Simulation summary

compound; theory; remark; result
nickel-tungsten-boron glass (82 at.% Ni, 10 at.% W and 8 at.% B); r²SCAN; a learned potential made the glass; "volumetric mass density 10.40 g/cm3; CN_avg 12.0; average bond length d_avg 2.462 Å; per-atom formation energy 0.0642 eV atom⁻¹"
(Hf0.64Si0.36)O2 glass; r²SCAN; a learned potential made the glass; ε_s 11.8